- MgO (space group Fm-3m), Ag on Mg's site, charge -1, no free-carrier scattering, 1e20 defects/cm³: r2SCAN + T-matrix and Boltzmann transport (remark: this method missed its lab check on dopants that give free carriers; the defect's scattering is probably a little low) κ<sub>L</sub> reduction at 300 K 26 %, thermal resistivity increment ΔW (300 K) 6.6 m K/kW
- non-crystalline In–Ga–Zn oxide with [In]:[Ga]:[Zn] = 1:1:4, Zn atom (bonded to 4 O; 3.86 Å from the defect) at interstitial H (charge -1; as a hydroxyl; nearest metals Zn at 2.5 Å, Zn at 2.5 Å, Zn at 2.5 Å, Zn at 2.6 Å and Zn at 3.1 Å): DFT-r2SCAN (remark: such values missed their lab check; a learned potential made the glass; metals trap two of the electrons, and in HSE06 such forms are almost never as stable as charge +1) nuclear quadrupole coupling constant C_Q of ⁶⁷Zn 19.5 MHz, EFG tensor asymmetry 0.35
- adsorbate-free Ge(001)-(2×1), reaction AsH3(g) → AsH2* + H* (dissociative adsorption; AsH2 goes to the Ga atom and H to the Ge atom) at the two atoms of one dimer (bare Ge and bare Ga), surface cell area 2.56 nm²: HSE06-D3(BJ)//r2SCAN+rVV10 (remark: r2SCAN+rVV10 missed its lab check on barriers; a higher saddle may lie on the way) transition-state energy relative to the separated reactants -0.03 eV, backward reaction barrier 1.32 eV
- aqueous half-reaction [MoOCl(OH)2(H2O)2] + e⁻ ⇌ [MoCl(OH)4(H2O)]⁻: ωB97M-V/C-PCM//B3LYP-D4 with no outer waters and a literature proton hydration energy (remark: the same calculation in ωB97M-V/SMD missed its lab check) E⁰ vs. standard hydrogen electrode -0.39 V
- hydrogen adatom on the (111) face of rhodium with a pre-existing C5H5 adlayer of 1.3 rings per nm², 1.57 nm² surface supercell: optB88-vdW//rev-vdW-DF2 (remark: the same calculation in rev-vdW-DF2 missed its lab check on clean surfaces; the clean surface's cell may differ in width) E<sub>ads</sub> − E<sub>ads</sub>(clean surface), positive if weaker 0.00 eV
- amorphous-phase InGaZnO<sub>4</sub>, Zn atom (bonded to 5 O; 2.72 Å from the defect) at interstitial H (charge +1; as a hydroxyl; nearest metals Zn at 2.2 Å, Ga at 2.3 Å, In at 2.4 Å, In at 2.6 Å and Zn at 2.7 Å): DFT-r2SCAN (remark: such values missed their lab check; a learned potential made the glass) nuclear quadrupole coupling constant C_Q of ⁶⁷Zn -3.7 MHz, EFG tensor asymmetry 0.38
- gaseous Mo(CO)3(PF3), name: tricarbonyl(trifluorophosphine)molybdenum: binary-encounter-Bethe (BEB) theory on Hartree-Fock orbitals with an ωB97M-V threshold (remark: not checked against measurements; Hartree-Fock's electronic state may differ from DFT's) peak electron-impact total ionization cross section (TICS) 18.1 Å², E(σ<sub>max</sub>) for electron-impact ionization 94 eV
- electron-attachment-induced cleavage of vapor-phase SiHCl<sub>2</sub> into neutral SiCl<sub>2</sub> and the atomic hydrogen anion: CCSD(T)//ωB97X-D3(BJ) (remark: not checked against measurements) thermochemical onset at 0 K 1.26 eV
- loss of CO from AlF<sub>3</sub>(CO) to give AlF<sub>3</sub> in the gas phase: CCSD(T)//ωB97X-D3(BJ) (remark: not checked against measurements) dissociation energy at 0 K 0.58 eV
- α-cristobalite SiO<sub>2</sub>(101) surface with 4.9 single silanol groups per nm², C atom (in C6H18HfN3; bonded to 3 H and C; one of 2 alike) of the adsorbed product of the step O-Hf(NEtMe)3* + NH3 → O-Hf(NH2)(NEtMe)2* + HNEtMe (earlier: Hf(NEtMe)4 binds at O-H and loses NEtMe as HNEtMe), coverage = 0.61/nm2: r2SCAN ΔSCF on r2SCAN+rVV10 geometries (remark: not checked against measurements; the product may have lower forms) C 1s core-level shift vs. C bound to 3 H and another C in gas-phase TEMAH -0.35 eV, initial-state part of the C 1s shift (relative to C bonded to 3 H and C in gaseous Hf(NEtMe)4) 0.25 eV, final-state (screening) part of the C 1s shift (relative to C bonded to 3 H and C in gaseous Hf(NEtMe)4) -0.60 eV
- otherwise H-covered 4H-SiC(0001) with bilayer steps, reaction NH2* → NH* + H* (decomposition of an adsorbed fragment; the group's H moves to a surface C atom that is two bonds from its site) at two neighbouring atoms of a step's edge (C-NH2 and bare C), 2.62 nm² cell: r2SCAN+rVV10 (remark: the reference surface relaxed to a lower form) bond distance of the new H-C bond in the product state 1.10 angstrom
- bare W(110) slab, MoCl5 adsorbed on a full inhibitor layer of 1-hexyne (bound by BuCCH → C6H9* + ½ H2; 5.4 per nm²), less one molecule per cell,, 1.48 nm² surface unit cell: rev-vdW-DF2//r2SCAN+rVV10 (remark: not checked against measurements; the adsorbed precursor is ionized, so this holds only at about one per cell) ΔE<sub>ads</sub> for the molecularly adsorbed state (negative = stable) -1.00 eV
- L12 TaRh<sub>3</sub>, monocrystalline with (110) top facet, current flow in the plane of that facet and normal to [001], zero surface specularity: r2SCAN + a Boltzmann size-effect model (remark: not checked against measurements; its bulk resistivity comes from a calculation that missed its lab check) line resistivity at 295 K (5 nm CD, aspect ratio 1) 28.8 micro-ohm cm, line resistivity at 295 K (10 nm CD, aspect ratio 1) 18.6 micro-ohm cm, line resistivity at 295 K (20 nm CD, aspect ratio 1) 13.4 micro-ohm cm
- gas-phase reaction BH2I → BI + H2: transition-state theory on r2SCAN-D4//PBE0-D3(BJ) with Lindemann falloff (remark: the same calculation in ωB97M-V missed its lab check on main-group rates; the program warned about an electronic state) log10 of the first-order rate constant in s⁻¹ at 300 °C under 100 Pa of N<sub>2</sub> -20.3
- Rh(C<sub>2</sub>H<sub>5</sub>)(CO)<sub>2</sub>(a) → Rh(C<sub>2</sub>H<sub>4</sub>)(CO)<sub>2</sub>(a) + H(a) on RhAl(110)-Al/Rh: RPBE//rev-vdW-DF2 (remark: the barrier may be too low, as DFT didn't follow the whole path) energy barrier for the surface reaction from the adsorbed initial state 0.47 eV
- gas-phase ion-pair formation e⁻ + GeMe2(NH2) → GeMe2⁺ + NH2⁻ + e⁻: PBE0-D3(BJ)//ωB97X-D3(BJ) (remark: not checked against measurements) thermochemical onset at 0 K 9.76 eV
- gaseous GaH2(NH2)⁺, doublet, cation of: amidodihydridogallium: ωB97X-D3(BJ) zero-point energy 1.007 eV, lowest vibrational frequency in the harmonic approximation 72 cm^-1, maximum harmonic wavenumber ν̃_max 3533 cm^-1
- the reaction CHCHC(C)O* + O* → CCHC(C)O* + OH* on Ru(10-15): harmonic transition-state theory on r2SCAN+rVV10//rev-vdW-DF2 (remark: the same calculation in rev-vdW-DF2 missed its lab check on barriers) common logarithm of the rate constant of the forward reaction in s⁻¹ per site, at 200 °C and unit coverages -0.5, common logarithm of the rate constant of the forward reaction in s⁻¹ per site, at 300 °C and unit coverages 1.9, common logarithm of the rate constant of the forward reaction in s⁻¹ per site, at 400 °C and unit coverages 3.6, lg(k<sub>rev</sub>/s⁻¹) at 300 °C, site-normalised, unit coverages 1.7
- Rh on Ti's site in amorphous Ti42C17N41, mean over sites: DFT-r2SCAN (remark: not checked against measurements; a learned potential made the glass; sites were chosen for an easy hop of the host's atom) binding energy with an adjacent titanium vacancy, positive when binding is favorable -0.08 eV, E<sub>m</sub> into a neighbouring V_Ti 1.12 eV, Q − Q<sub>self</sub> for the vacancy hop, with Ti as the self-diffusing atom (barrier difference less binding) -0.09 eV
- amorphous In-Ga-Zn oxide (In:Ga:Zn = 1:3:6), Ga atom (bonded to 4 O; 3.75 Å from the defect) at interstitial H (charge +1; as a hydroxyl; nearest metals Ga at 2.4 Å, Zn at 2.4 Å, Ga at 2.6 Å, In at 2.9 Å and Ga at 3.1 Å): DFT-r2SCAN (remark: such values missed their lab check; a learned potential made the glass) C_Q(⁷¹Ga) -24.0 MHz, EFG tensor asymmetry 0.10
- amorphous Si3N4 with 4.3 NH2 and 4.3 NH per nm², reaction Ru(tmm)(CO)3 → Ru(tmm)(CO)2* + CO (Ru(tmm)(CO)3 = tricarbonyl(trimethylenemethane)ruthenium) at a full inhibitor layer of benzotriazole (bound by benzotriazole + NH2* → C6H4N3* + NH3; 3.4 per nm²), less one molecule per cell,, 1.16 nm² cell: ωB97M-V//r2SCAN+rVV10 (remark: not checked against measurements; an unconfirmed saddle; its edge-sharing tetrahedra may be unusually reactive; one patch of a glass that a learned potential made; the slab has a lower form) transition-state energy relative to the separated reactants 0.83 eV, activation energy from the adsorbed state 1.65 eV, ΔE‡ shift of the TS level by the inhibitor (inhibited − uninhibited, best site on each) -0.02 eV
- Si, complex formed by B at a substitutional site and interstitial Mn, charge +1, spin 5/2, about C3v symmetry, nucleus: Mn with 1 B at 2.21 Å and 9 Si at 2.48 to 2.82 Å, part of the defect and with the most spin: PBEsol on HSE06 geometries ∫(ρ↑ − ρ↓) dV over the atom's Voronoi cell 3.263 electrons
- NiCp2 adsorbed on amorphous HfO2 with 6.7 OH per nm², not dissociated, surface concentration 0.84E14 cm-2: HSE06-D3//r2SCAN+rVV10 (remark: not checked against measurements; one small patch, and a learned potential made the glass) adsorption energy, defined as E(adsorbate/surface) − E(surface) − E(free adsorbate) -1.26 eV
- electron-attachment-induced cleavage of vapor-phase GaCl<sub>2</sub>Br into neutral GaClBr and the atomic chlorine anion: r2SCAN-D4//ωB97X-D3(BJ) (remark: not checked against measurements) thermochemical onset at 0 K 0.46 eV